Simulation summary

We ran ωB97M-V//r²SCAN+rVV10 on H₂O₂ adsorption on Si(100)-2×1 with a single Cl on each atom of every dimer (molecular adsorbate, areal density 0.85 nm⁻²) (remark: not checked against measurements; at best metastable, as a reacted form is lower in r2SCAN+rVV10) and found that its Ead (negative values indicate attraction to the surface) is -0.34 eV.